## vapor-phase Si(OH)<sub>2</sub> splitting into neutral Si(OH) and OH fragments
CCSD(T)//ωB97X-D3(BJ) results
remark: not checked against measurements
bond dissociation energy at 0 K: 5.37 eV

## sigma-Ta<sub>2</sub>Al
optB88-vdW//rev-vdW-DF2 results
formation energy: -0.23 eV per atom
observed: formation enthalpy = -34.2 kJ/mol, or -0.118 eV/atom (298 K, Knudsen effusion mass spectrometry)

## amorphous SiO<sub>2</sub> with 4.1 OH groups/nm², N atom (in C5H15N2Si; bonded to 2 C and Si; accepting an H bond from O) of the adsorbed product of the step O-H* + SiMe2(NMe2)2 → O-SiMe(NMe2)2* + CH4, at a coverage of 0.69/nm²
r2SCAN ΔSCF on r2SCAN+rVV10 geometries results
remark: its lab check passed, but had no case like this; one small patch, and a learned potential made the glass; the surface is metastable, as it has a lower form; the product may have lower forms
core-level N 1s binding energy (from the vacuum level of the adsorbate-free surface, calibrated to one measured line): 404.41 eV

## rhombohedral Cu<sub>9</sub>S<sub>5</sub>, r2SCAN-relaxed structure
HSE06 + Boltzmann transport with a constant mean free path results
remark: the same calculation in r2SCAN missed its lab check; so anisotropic that a polycrystal's value can lie far from the mean
ordinary weak-field Hall coefficient at 295 K (negative if electron-like) (field along a): 11.3 ×10⁻¹⁰ m³/C
ordinary weak-field Hall coefficient at 295 K (negative if electron-like) (field along c): 14.2 ×10⁻¹⁰ m³/C
ordinary weak-field Hall coefficient at 295 K (negative if electron-like) (averaged over directions): 12.2 ×10⁻¹⁰ m³/C

## the gas-phase dissociative ionization e⁻ + C2F5CN → CF3CFCN⁺ + F + 2 e⁻, parent molecule: pentafluoropropionitrile
PBE0-D3(BJ)//ωB97X-D3(BJ) results
thermochemical threshold energy at 0 K: 14.63 eV

## low-density amorphous InGaZnO<sub>4</sub> (5.24 g/cm³) containing one interstitial O<sub>2</sub> molecule, at the edge of a void, where it stays an S = 1 O<sub>2</sub> molecule at net charge 0, neither O attached to a metal, electron chemical potential at the CBM, O<sub>2</sub> gas reservoir
r2SCAN results
remark: a learned potential made the glass; not checked against measurements, and a related check on crystals missed; without dispersion; one site in one model; includes a lasting rearrangement of the glass
formation energy (charge -1): -0.60 eV
formation energy (charge -2): -0.78 eV

## wurtzite CdSe, phosphorus substitutional on selenium
HSE06 results
remark: a lower state may be missing; a charge may not be stable; not checked against measurements
zero phonon line (electron capture at charge 0): 1.12 eV
relaxation energy (electron capture at charge 0): 0.31 eV
mean phonon energy (electron capture at charge 0): 22 meV
lower bound on the Huang Rhys factor (electron capture at charge 0): 14.4
classical barrier to nonradiative capture (electron capture at charge 0): 0.52 eV
emission peak if radiative (electron capture at charge 0): 0.81 eV

## the gas-phase dissociative ionization e⁻ + WF6(SMe2) → WF6 + Me2S⁺ + 2 e⁻
B2GP-PLYP-D3(BJ)//ωB97X-D3(BJ) results
remark: not checked against measurements
thermochemical threshold energy at 0 K: 8.71 eV